DFT results

According to PBEsol, ordered Mg₀.₇₅Hg₀.₂₅S (#215) has a formation energy of -1.12 eV atom⁻¹.

At the PBEsol level, K4 Se4 Th1 (#12) shows a lowest zone-centre optic mode frequency (negative when imaginary) of 58.01 cm^-1, a mean clamped-ion dielectric constant of 4.072 and a n_avg (long-wavelength limit, mean over directions) of 2.018.

According to SevenNet-0 (machine-learned potential), Ca1 Cu2 Se2 (#164) has a lowest zone-centre optic mode frequency (negative when imaginary) of 44.09 cm^-1.

According to LDA, Fe3 Rh1 (#59) has a D(E) averaged from about 0.2 eV below to about 0.2 eV above EF of 1.376 states/eV per atom and a maximum local spin moment of 0.000 Bohr magnetons.

At the rigid-ion Morse (force field) level, Co1 Fe1 Li1 O3 (#5) (remark: doubtful) shows an elastic-constant Debye temperature TD of 716.5 K.

At the PBEsol level, CuSn3 (Pm-3m) shows a formation energy of 0.20 eV atom⁻¹.

At the WC level, magnesium germanium arsenide (#122) (at p = 0.5 GPa) shows a V/N of 25.0 A^3/atom.

At the PBEsol level, Ag4Co (Ibam) (+1.5% uniaxial strain along [100]) shows a longest Ag–neighbour distance in the first coordination sphere of 3.256 Å and an average lateral strain of -0.585 %.

At the PBEsol level, AgCoF4 (Cmmm) shows a maximum local spin moment of 2.848 Bohr magnetons.

According to r2SCAN, Li2 Mg1 Pb1 S4 (#121) has a Voigt–Reuss–Hill shear modulus of 16.45 GPa, a Hill-averaged Young's modulus of 43.29 GPa, an elastic tensor component C11 of 54.07 GPa, an elastic tensor component C12 of 38.81 GPa and an elastic tensor component C13 of 30.93 GPa.

According to r2SCAN+D3(BJ)-ATM, C6H4Br2O2Se (Pc) (remark: doubtful) has a hole effective mass (harmonic mean over directions) of 5.288 m₀.

According to r2SCAN, a two-dimensional structure of S1 Sb2 Sc2 Te5 (remark: doubtful: it includes the strain energy of another functional's geometry) has a formation energy of -0.85 eV atom⁻¹.

According to rSCAN, Co1 Fe1 Ni1 Pt1 (#99) has a D(E) averaged from about 0.2 eV below to about 0.2 eV above EF of 0.558 states/eV per atom, an average Fermi velocity of 3.968 10⁵ m/s, a spin polarisation near the Fermi level of -52.84 % and a maximum local spin moment of 3.204 Bohr magnetons.

According to vdW-DF, PbMg2S3 (P3m1) has a formation energy of -1.33 eV atom⁻¹.

According to evGW0@r2SCAN, HfSi5N8 (I-4) (+3% biaxial strain in the (001) plane, other dimensions held) has a calculated Eg^dir of 4.754 eV.

At the PBEsol level, Fe1 Na1 P2 Ru1 (#5) (remark: doubtful: it relaxed to a cell whose proportions differ from the given one's by over 8%) shows a formation energy of -0.59 eV atom⁻¹.

At the MACE-MPA-0 (machine-learned potential) level, Co1 N2 Sn2 (#139) (remark: doubtful: it relaxed to a cell whose proportions differ from the given one's by over 8%) shows an elastic tensor component C11 of 137.9 GPa, an elastic tensor component C12 of 60.41 GPa, an elastic tensor component C13 of 71.90 GPa, an elastic tensor component C33 of 220.2 GPa and an elastic tensor component C44 of -6.37 GPa.

According to optB88-vdW, IrIn2 (Fddd) (+3% biaxial strain in the (001) plane) has a V/N of 21.5 A^3/atom.

According to LDA, bismuth selenobromide (#186) has an elastic tensor component C33 of 31.52 GPa, an elastic tensor component C44 of 12.12 GPa and a νH of 0.279.

According to optPBE-vdW, Co4 Ir3 Ni1 (#99) has a magnetization M of 0.73 Bohr magnetons per atom.

According to HSE06, Mn2FeNi3 (P4/mmm) (remark: doubtful: it includes the strain energy of another functional's geometry) has a formation energy of 0.07 eV atom⁻¹.

According to r2SCAN, Mg3VO4 (Cmmm) has a V/N of 9.4 A^3/atom.

According to PBEsol, In2 Ni3 Te2 (#12) (+0.5% (100) biaxial strain) has a D(E) averaged from about 0.2 eV below to about 0.2 eV above EF of 0.483 states/eV per atom, an E(ε) − E(0) of 0.331 meV per atom and a mean in-plane stress σ∥ (positive = tensile) of 0.584 GPa.

According to HSE06, ordered In₀.₇₅Al₀.₂₅As (#10) (keeping the In₃AlSb₄ lattice) (remark: doubtful: a control may not isolate what it is meant to, or may not be quite as described) has a D(E) averaged from about 0.2 eV below to about 0.2 eV above EF of 0.386 states/eV per atom.

At the rVV10 level, Al1 B2 Ga1 P4 (#156) shows a hole effective mass (harmonic mean over directions) of 0.375 m₀.

At the r2SCAN level, Cu1 Ni3 Pt4 (#123) (uniaxially strained by +3% along [001]) shows a magnetization M of 0.51 Bohr magnetons per atom.

According to PBEsol, Cr8 Nb1 (#139) has a V/N of 11.9 A^3/atom.

At the HSE06 level, Co1 Fe4 Pt3 (#123) (keeping the Fe₄CoNi₃ lattice) shows a D(E) averaged from about 0.2 eV below to about 0.2 eV above EF of 0.347 states/eV per atom, a spin polarisation near the Fermi level of -40.67 % and a maximum local spin moment of 3.318 Bohr magnetons.

At the GFN1-xTB (tight binding) level, Ag2ClI (P3m1) (+1.5% uniaxial strain along [11-20], other dimensions held) shows a calculated Eg of 2.31 eV.

According to N12, bismuth oxysulfide (#58) has a lowest photon energy hν with α ≥ 10 μm⁻¹ of 2.075 eV, a reflectance at 589 nm of 38.07 %, a n at 589 nm of 4.148, an optical extinction coefficient at a wavelength of 589 nm of 0.537, a n at 193 nm of 1.235 and an optical extinction coefficient at a wavelength of 193 nm of 2.016.

At the PBEsol+DMFT level, TiTaCr2C4 (R-3m) (on the lattice of ZrTaCr2C4) shows a calculated Eg of 0.00 eV.

According to r2SCAN, F6 Pd1 Ta1 (#225) (at p = 4 GPa) (remark: doubtful: the average over energy may be far from the value at the Fermi level itself, and can even change the other way) has a D(E) averaged from about 0.2 eV below to about 0.2 eV above EF of 0.980 states/eV per atom.